Crystal; Symmetry; Case; Functional; Remark; Result
rhombohedral Sc4Pt3Ga (11-20); R-3m, #166; 9.3-Å-thick slab; DFT-PBEsol; -; electron work function 3.7 eV
cubic K2GeF6 (1 1 0); Fm-3m, #225; 11.6-Å-thick slab; DFT-r2SCAN; -; electron affinity χ 1.8 eV
monoclinic MgCdSeTe (0 1 0); Cc, #9; 4.4-Å-thick slab; DFT (LDA); -; calculated smallest direct gap 2.499 eV
orthorhombic TiNbMoCo (0 1 0); Imm2, #44; 8.5-Å-thick slab; DFT-r2SCAN; -; electron work function 4.2 eV
tetragonal ZrPbO4 (1 1 0); I4_1md, #109; 9.8-Å-thick slab; DFT-HSE06; -; E_surf 1.0 J/m²
trigonal AgCu3Al6; P3m1, #156; Pb-on-Al substitution (site 2 of 6), 1 out of 18; DFT (LDA); -; electronic DOS in a window of about ±0.4 eV centered on the Fermi energy 0.308 states/eV per atom
monoclinic Ga2Al4AsSb5; C2, #5; Te-on-Sb substitution (site 2 of 5), 1 out of 15; DFT-r2SCAN; doubtful; energy of substitution 0.3 eV
tetragonal Ta4Pt; I4/m, #87; Pd-on-Pt substitution, 1 out of 5; r²SCAN+rVV10; -; electronic DOS in a window of about ±0.4 eV centered on the Fermi energy 0.721 states/eV per atom
fluorite-type CoSi2; Fm-3m; Ti substituting for Co, 1 in 8; DFT-HSE06; -; electronic DOS in a window of about ±0.4 eV centered on the Fermi energy 0.206 states/eV per atom
tetragonal SrCaCr2O8 (1 0 0); I-4m2, #119; 7.4-Å-thick slab; r²SCAN+rVV10; -; ionization potential 7.6 eV
cubic Zr; Fm-3m, #225; Hf substitutional, 1 out of 27; r²SCAN+SOC; -; energy of substitution 0.1 eV
ScPt3Ga3; R-3; -; DFT-PBEsol; -; bulk modulus K 159 GPa